Calculated properties

- AgAuO2 [Pmmm], on the lattice of AgCuO2: GGA-PBEsol density of states within about 0.2 eV of the Fermi energy 0.334 states/eV per atom, Fermi velocity averaged over the Fermi surface 3.685 10⁵ m/s, ρ0λ averaged over transport directions 18.69 10⁻¹⁶ Ω m²
- CsAuZrF6 [C2]: PET-MAD-S 1.6 (machine-learned potential) average volume per atom 21.9 Å³/atom
- ScPt2Zn3 [P6/mmm], biaxial ε∥ = +0.5%, (0001) plane: HSE computed Eg 0.00 eV
- ZrCuGe [P63/mmc]: SOGGA density of states within about 0.2 eV of the Fermi energy 0.372 states/eV per atom